{"compound": "β-Si₃N₄(0001) functionalized with NH₂ at 6.0/nm² and NH at 6.0/nm²", "system": "band of the N-H stretch of weakly hydrogen-bonded NH2 bonded to Si (one mode per cell) at the reacting site after the step N-HfCl3* + NH3 → N-HfCl2(NH2)* + HCl (earlier: HfCl4 binds at N-H and loses Cl as HCl), 1.5 nm² cell", "method": "r2SCAN+rVV10", "remark": "not checked against measurements; the product may have lower forms", "I_IR per cell (E ⊥ surface) [km/mol]": 9.2}
{"compound": "amorphous Al₂O₃ slab bearing 7.2 OH per square nanometer of surface", "system": "band of the Al-O stretch of OH bonded to Al (mixed with the motion of the slab's own bonds; one mode per cell) at the reacting site before the step O-H* + SiMe3(NMe2) → O-SiMe3* + HNMe2, 1.1 nm² cell", "method": "r2SCAN+rVV10", "remark": "not checked against measurements; one small patch, and a learned potential made the glass", "I_IR per cell (E ⊥ surface) [km/mol]": 31}
{"compound": "(110)-oriented silicon with hydrogen surface termination outside the reaction site", "system": "band of the umbrella of SiH3 bonded to Ge (2 modes per cell) at the reacting site after the step Si2H6(g) → SiH3* + SiH3* (at two bonded surface atoms (bare Ge and bare Ge)), 1.3 nm² cell", "method": "r2SCAN+rVV10", "remark": "not checked against measurements; this method's intensities are noisy on Si and Ge, and weak ones by twofold or more; the product may have lower forms", "I_IR per cell (E ⊥ surface) [km/mol]": 180}
{"compound": "α-cristobalite SiO₂(101) with a single-silanol density of 4.9 nm⁻²", "system": "band of the Hf-N stretch of N bonded to two C and Hf (mixed with the rock of CH3 bonded to N; one mode per cell) at the reacting site after the step O-Hf(C5H5)(NMe2)2* → O-HfH(C5H5)(NMe2)* + MeN=CH2 (earlier: HfCp(NMe2)3 binds at O-H and loses NMe2 as HNMe2), 1.6 nm² cell", "method": "PBEsol", "remark": "not checked against measurements; the product may have lower forms; rough, from few k-points", "integrated IR absorption intensity per cell, summed over both in-plane polarisations [km/mol]": 10}
{"compound": "hydroxylated monoclinic HfO2(-111), with 2.3 terminal OH and 2.3 bridging OH per nm²", "system": "band of the symmetric C-O stretch of O bonded to C and Hf (mixed with the C-C stretch of C bonded to C and two O; skeletal bend at C bonded to C and two O; one mode per cell) at the reacting site after the step OH* + CF3COOH → O2CCF3* + H2O, 1.3 nm² cell", "method": "rev-vdW-DF2", "remark": "not checked against measurements; the product may have lower forms", "I_IR per cell (E ⊥ surface) [km/mol]": 39}
{"compound": "otherwise clean Ge(001)-2×1", "system": "band of the Ge-H stretch of GeH bonded to three Ge (one mode per cell) at the reacting site before the step I* + H* → HI(g) (at facing atoms of two dimer rows (Ge-I and Ge-H)), 2.6 nm² cell", "method": "r2SCAN+rVV10", "remark": "not checked against measurements; this method's intensities are noisy on Si and Ge, and weak ones by twofold or more", "I_IR per cell (E ⊥ surface) [km/mol]": 16}
{"compound": "AlN(0001) with 0.75 ML NH₂ and 0.25 ML NH₃ on the top-layer Al atoms", "system": "band of the Al-N stretch of NH2 bonded to Al (mixed with the motion of the slab's own bonds; the higher in wavenumber of 2 such; one mode per cell), 1.0 nm² cell", "method": "rev-vdW-DF2", "remark": "not checked against measurements; the slab has an unscreened polarization field; less sure, as it couples to atoms that were held", "I_IR per cell (E ⊥ surface) [km/mol]": 210}
{"compound": "bare Ru(0001)", "system": "band of the rock of CH3 bonded to Si (mixed with the rock of CH3 bonded to Ru and Si; one mode per cell) at the reacting site before the step Cl* + SiMe3* → SiMe3Cl (earlier: SiMe3Cl dissociates at its bond to Cl), 1.0 nm² cell", "method": "rev-vdW-DF2", "remark": "not checked against measurements", "I_IR per cell (E ⊥ surface) [km/mol]": 0.3}